Computed values

Ga2Li2Te3 in C2/m, no. 12; HSE06; calculated least direct gap: 1.88 eV
Au2Pt2Gd in Cmmm, no. 65; r2SCAN; formation energy: -0.7 eV per atom
MoTiPb2O7 in Ima2, no. 46; r2SCAN; magnetic moment: 0.0 μB per atom
AlBeLiN2 in P2_1/c, no. 14; r2SCAN; formation energy: -1.2 eV per atom
NaSiH3 in R3m; r2SCAN; calculated band gap: 2.7 eV
Mn2Sc Laves phase; PBE; largest atomic moment: 1.65 μB; magnetisation: 0.00 T; size of the spin polarisation at Fermi level: 0.0 %; lead of parallel spins over the best other order: -40 meV per magnetic atom
BiCuOS in P4/nmm; r2SCAN; density: 8.29 g/cm³; energy above competing phases: -27 meV/atom; cohesive energy: 3.76 eV/atom
Rb3AsTe3 in P-1, no. 2; r2SCAN+rVV10; formation energy: -0.9 eV per atom
CoY2Ge2 in C2/m, no. 12; r2SCAN; density: 6.40 g/cm³; energy above competing phases: 16 meV/atom; cohesive energy: 4.92 eV/atom; states at Fermi level: 0.54 per eV per atom
Lu2KF7 in Cmmm, no. 65; r2SCAN; formation energy: -4.1 eV per atom
MnTaB in P-62m, no. 189; r2SCAN; magnetic moment: 0.0 μB per atom
Tc3Cr3La5O18 in P3, no. 143; r2SCAN; formation energy: -2.8 eV per atom